Sc3BSb [No. 221] / DFT-r2SCAN / rms group velocity of electrons at the Fermi energy 3.62 10⁵ m/s
MgNiCu [Cmcm] / DFT-r2SCAN / rms group velocity of electrons at the Fermi energy 6.32 10⁵ m/s / a-axis plasma frequency 5.47 eV / ω_p (E ∥ b) 4.97 eV / plasma frequency along the c axis 5.98 eV
Y4CN [No. 74] / DFT-r2SCAN / rms group velocity of electrons at the Fermi energy 3.11 10⁵ m/s / a-axis plasma frequency 2.54 eV / ω_p (E ∥ b) 2.64 eV / plasma frequency along the c axis 2.57 eV
HfGe [No. 63] / DFT-r2SCAN / rms group velocity of electrons at the Fermi energy 5.79 10⁵ m/s / a-axis plasma frequency 3.82 eV / ω_p (E ∥ b) 3.39 eV / plasma frequency along the c axis 4.07 eV
Li2Ca3N6 [No. 193] / DFT-r2SCAN / rms group velocity of electrons at the Fermi energy 3.87 10⁵ m/s / a-axis plasma frequency 1.40 eV / ω_p (E ∥ b) 1.58 eV / plasma frequency along the c axis 4.11 eV
C54 TiGe2 [No. 70] / DFT-r2SCAN / rms group velocity of electrons at the Fermi energy 6.84 10⁵ m/s / a-axis plasma frequency 5.18 eV / ω_p (E ∥ b) 5.00 eV / plasma frequency along the c axis 4.91 eV
Ni3Cu4 [I4/mmm] / DFT-r2SCAN / rms group velocity of electrons at the Fermi energy 5.17 10⁵ m/s / a-axis plasma frequency 6.24 eV / ω_p (E ∥ b) 6.24 eV / plasma frequency along the c axis 5.76 eV
BaTaSe3 [No. 194] / DFT-r2SCAN / rms group velocity of electrons at the Fermi energy 4.57 10⁵ m/s / a-axis plasma frequency 1.49 eV / ω_p (E ∥ b) 1.49 eV / plasma frequency along the c axis 3.36 eV
Ti8N5 [No. 115] / DFT-r2SCAN / rms group velocity of electrons at the Fermi energy 2.79 10⁵ m/s / a-axis plasma frequency 2.81 eV / ω_p (E ∥ b) 2.81 eV / plasma frequency along the c axis 2.87 eV
ScZrPt6 [No. 123] / DFT-r2SCAN / rms group velocity of electrons at the Fermi energy 4.32 10⁵ m/s / a-axis plasma frequency 3.59 eV / ω_p (E ∥ b) 3.59 eV / plasma frequency along the c axis 3.28 eV
CoAl4 [No. 65] / DFT-r2SCAN / rms group velocity of electrons at the Fermi energy 7.83 10⁵ m/s / a-axis plasma frequency 5.84 eV / ω_p (E ∥ b) 3.62 eV / plasma frequency along the c axis 4.31 eV
SrCu2Ga [No. 225] / DFT-r2SCAN / rms group velocity of electrons at the Fermi energy 6.38 10⁵ m/s / a-axis plasma frequency 5.84 eV / ω_p (E ∥ b) 5.84 eV / plasma frequency along the c axis 5.84 eV
ZrNiIr [No. 74] / DFT-r2SCAN / rms group velocity of electrons at the Fermi energy 2.88 10⁵ m/s / a-axis plasma frequency 3.98 eV / ω_p (E ∥ b) 3.75 eV / plasma frequency along the c axis 3.74 eV
alpha-Ta5Si3 [I4/mcm] / DFT-r2SCAN / rms group velocity of electrons at the Fermi energy 3.05 10⁵ m/s / a-axis plasma frequency 2.33 eV / ω_p (E ∥ b) 2.33 eV / plasma frequency along the c axis 2.81 eV
ScNiGa2 [Cmcm] / DFT-r2SCAN / rms group velocity of electrons at the Fermi energy 5.13 10⁵ m/s / a-axis plasma frequency 4.91 eV / ω_p (E ∥ b) 3.97 eV / plasma frequency along the c axis 3.35 eV
L12 Pd3Sn [Pm-3m] / DFT-r2SCAN / rms group velocity of electrons at the Fermi energy 3.81 10⁵ m/s
V3Zn [Cmmm] / DFT-r2SCAN / rms group velocity of electrons at the Fermi energy 3.55 10⁵ m/s / a-axis plasma frequency 5.37 eV / ω_p (E ∥ b) 5.01 eV / plasma frequency along the c axis 3.33 eV
BaCu4As2 [No. 166] / DFT-r2SCAN / rms group velocity of electrons at the Fermi energy 5.41 10⁵ m/s / a-axis plasma frequency 2.88 eV / ω_p (E ∥ b) 2.88 eV / plasma frequency along the c axis 2.57 eV
Hf8C5 [No. 166] / DFT-r2SCAN / rms group velocity of electrons at the Fermi energy 3.30 10⁵ m/s
Li2AgAl [No. 216] / DFT-r2SCAN / rms group velocity of electrons at the Fermi energy 10.84 10⁵ m/s / a-axis plasma frequency 7.81 eV / ω_p (E ∥ b) 7.81 eV / plasma frequency along the c axis 7.81 eV
MgIn5S8 [No. 216] / DFT-r2SCAN / rms group velocity of electrons at the Fermi energy 5.89 10⁵ m/s / a-axis plasma frequency 2.81 eV / ω_p (E ∥ b) 2.81 eV / plasma frequency along the c axis 2.81 eV
Zr4TaN4 [No. 87] / DFT-r2SCAN / rms group velocity of electrons at the Fermi energy 4.68 10⁵ m/s / a-axis plasma frequency 3.77 eV / ω_p (E ∥ b) 3.77 eV / plasma frequency along the c axis 2.86 eV
TiS [No. 187] / DFT-r2SCAN / rms group velocity of electrons at the Fermi energy 2.60 10⁵ m/s / a-axis plasma frequency 1.27 eV / ω_p (E ∥ b) 1.27 eV / plasma frequency along the c axis 1.41 eV
TiTaSi [No. 70] / DFT-r2SCAN / rms group velocity of electrons at the Fermi energy 3.03 10⁵ m/s / a-axis plasma frequency 3.31 eV / ω_p (E ∥ b) 3.95 eV / plasma frequency along the c axis 2.05 eV
Pd5Ge [No. 12] / DFT-r2SCAN / rms group velocity of electrons at the Fermi energy 3.78 10⁵ m/s / a-axis plasma frequency 3.49 eV / ω_p (E ∥ b) 3.36 eV / plasma frequency along the c axis 3.82 eV
Ta3Te2 [No. 139] / DFT-r2SCAN / rms group velocity of electrons at the Fermi energy 5.86 10⁵ m/s / a-axis plasma frequency 5.03 eV / ω_p (E ∥ b) 5.03 eV / plasma frequency along the c axis 1.47 eV
LiSrCu [No. 12] / DFT-r2SCAN / rms group velocity of electrons at the Fermi energy 5.47 10⁵ m/s / a-axis plasma frequency 3.97 eV / ω_p (E ∥ b) 4.13 eV / plasma frequency along the c axis 3.52 eV
ordered Sr0.5Ca0.5Si2 [No. 164] / DFT-r2SCAN / rms group velocity of electrons at the Fermi energy 6.70 10⁵ m/s / a-axis plasma frequency 3.14 eV / ω_p (E ∥ b) 3.14 eV / plasma frequency along the c axis 2.33 eV
Y2AsS [No. 166] / DFT-r2SCAN / rms group velocity of electrons at the Fermi energy 8.54 10⁵ m/s / a-axis plasma frequency 4.82 eV / ω_p (E ∥ b) 4.82 eV / plasma frequency along the c axis 5.30 eV
α-MoSi2 / DFT-r2SCAN / rms group velocity of electrons at the Fermi energy 6.36 10⁵ m/s / a-axis plasma frequency 2.15 eV / ω_p (E ∥ b) 2.15 eV / plasma frequency along the c axis 2.64 eV
Nb2MoRu [Fm-3m] / DFT-r2SCAN / rms group velocity of electrons at the Fermi energy 5.91 10⁵ m/s / a-axis plasma frequency 4.64 eV / ω_p (E ∥ b) 4.64 eV / plasma frequency along the c axis 4.64 eV
W6Ni7 [R-3m] / DFT-r2SCAN / rms group velocity of electrons at the Fermi energy 1.87 10⁵ m/s / a-axis plasma frequency 2.47 eV / ω_p (E ∥ b) 2.47 eV / plasma frequency along the c axis 2.89 eV